Calculated properties

PET-OMat-S (machine-learned potential) run on Cu3V [Fm-3m] finished: atomic volume = 12.2 Å^3/atom